Simulation summary

formula, symmetry, functional, remark, result
rhombohedral Sc₂GeTe₄, R3̄m, G0W0 with the Wannier-Mott model (from r2SCAN), with the binding by the Wannier-Mott model, energy of the lowest direct exciton by G0W0 and the Bethe-Salpeter equation 1.70 eV
LiMgAs, F-43m, G0W0 with the Wannier-Mott model (from r2SCAN), -, energy of the lowest direct exciton by G0W0 and the Bethe-Salpeter equation 3.01 eV
chalcopyrite MgSiAs2, I-42d, G0W0 with the Wannier-Mott model (from r2SCAN), -, energy of the lowest direct exciton by G0W0 and the Bethe-Salpeter equation 2.09 eV
Al2GeSe, I-42d, G0W0 with the Wannier-Mott model (from r2SCAN), with the binding by the Wannier-Mott model, energy of the lowest direct exciton by G0W0 and the Bethe-Salpeter equation 2.26 eV
monoclinic BaSnS₂, P2₁/c, G0W0 with the Wannier-Mott model (from r2SCAN), with the binding by the Wannier-Mott model, energy of the lowest direct exciton by G0W0 and the Bethe-Salpeter equation 2.80 eV
delafossite AgAlO₂, R3̄m, G0W0 with the Bethe-Salpeter equation (from r2SCAN), -, energy of the lowest direct exciton by G0W0 and the Bethe-Salpeter equation 3.65 eV; calculated binding energy of the exciton that the optical gap counts 0.51 eV
monoclinic Lu₂Mo₄O₁₅, P2₁/c, G0W0 with the Bethe-Salpeter equation (from r2SCAN), -, energy of the lowest direct exciton by G0W0 and the Bethe-Salpeter equation 4.22 eV
wurtzite GaN, P63mc, G0W0 with the Wannier-Mott model (from r2SCAN), -, energy of the lowest direct exciton by G0W0 and the Bethe-Salpeter equation 3.44 eV
rhombohedral ZnIn₂SnO₆, R3, G0W0 with the Wannier-Mott model (from r2SCAN), -, energy of the lowest direct exciton by G0W0 and the Bethe-Salpeter equation 3.25 eV